Calculated properties

Dissolved K in WC (P-6m2) (rich limits set by the pure elements or spontaneous vacancies, ignoring other compounds) was studied in PBEsol on r2SCAN geometries (remark: the same calculation in r2SCAN missed its lab check; may not be converged with the cell's size; this route is in doubt), where its equilibrium activation energy of diffusion by W vacancies, from its most stable site (W-rich) equals 8.78 eV and its equilibrium activation energy of diffusion by W vacancies, from its most stable site (C-rich) equals 8.29 eV.
Cd impurity in W2C (P-31m, #162) (rich limits from the elemental reference phases or the onset of spontaneous vacancy formation, neglecting secondary compound phases) was studied in r2SCAN meta-GGA (remark: this method missed its lab check), where its equilibrium activation energy of diffusion by W vacancies, from its most stable site (W-rich) equals 4.31 eV and its equilibrium activation energy of diffusion by W vacancies, from its most stable site (C-rich) equals 4.27 eV.